When Cl at the O position in monoclinic ZrO₂ [P2₁/c] (+1 charge state, on the oxygen site with 3 zirconium neighbors between 2.05 and 2.16 Å) is calculated with r2SCAN meta-GGA, the average Bader charge of 2 Zr atoms 2.4 Å from the defect center is 2.59 e, the Bader atomic charge at a single Zr site (distance to defect centre: 2.6 Å) is 2.63 e, the Bader atomic charge at a single O site (distance to defect centre: 2.6 Å) is -1.29 e, the O QTAIM charge (single atom, 2.7 Å from the defect centre, lower-valued of 2 site types there) is -1.36 e, the Bader charge of one O atom 2.7 Å from the defect center (higher value of the 2 types at that distance) is -1.30 e and the average Bader charge of 2 O atoms 2.8 Å from the defect center is -1.33 e.

When the vacancy–H complex (V_O–Hᵢ) in monoclinic ordered Hf₀.₅Zr₀.₅O₂ [Pc] (polar orthorhombic polymorph, (001) planes occupied alternately by hafnium and zirconium, defect of net charge -3 at the oxygen position 2.04 to 2.16 Å from 2 Zr and 2.13 Å from 1 Hf) is calculated with r2SCAN meta-GGA, the Bader atomic charge at a single Zr site (distance to defect centre: 1.9 Å) is 1.89 e, the Bader atomic charge at a single Zr site (distance to defect centre: 2.1 Å) is 1.71 e, the Bader atomic charge at a single Hf site (distance to defect centre: 2.1 Å) is 2.58 e, the Bader atomic charge at a single O site (distance to defect centre: 2.4 Å) is -1.37 e, the average Bader charge of 4 O atoms 2.7 Å from the defect center is -1.35 e and the average Bader charge of 2 O atoms 2.9 Å from the defect center is -1.35 e.